Ru(EtCp)2 adsorbed on diamond(100)-(2×1), with one H on each dimer atom, 0.99 intact molecules per nm² by ωB97M-V//r2SCAN+rVV10 (remark: not checked against measurements) => binding energy to the surface (negative if bound) -0.95 eV
gas-phase reaction e + AsO(OH) → OH⁺ + AsO + 2e by ωB97M-V//ωB97X-D3(BJ) (remark: not checked against measurements) => thermodynamic threshold (T = 0 K) 16.92 eV
Cl/NH-terminated β-Si3N4(0001) (6.0 Cl nm⁻², 6.0 NH nm⁻²), reaction aniline → NHPh* + H* (by N-H scission, opening one of the surface's Si-N bonds), 1.50 nm² supercell, gas pressure 10 Pa by transition-state theory on r2SCAN+rVV10 (remark: this method missed its lab check on sticking probabilities; a higher saddle may lie on the way; with estimated vibrations) => log10 of the pre-exponential factor for the reaction from the adsorbed state in s⁻¹ at 250 °C 10.6, log10 of the first-order rate constant for reaction of the adsorbed species, in s⁻¹, at 250 °C -15.6
substitutional Cl at a site 3.0 Å below the Ru(10-10) surface by r2SCAN+rVV10 on rescaled rev-vdW-DF2 geometries (remark: the same calculation in rev-vdW-DF2 missed its lab check on pure metals) => substitutional formation energy E_f (μ_Cl from gaseous HCl minus 1/2 H2, μ_Ru from bulk solid Ru) 4.66 eV, energy of the impurity at this site relative to the same kind of site 4.6 Å deep (negative means more stable here) 0.02 eV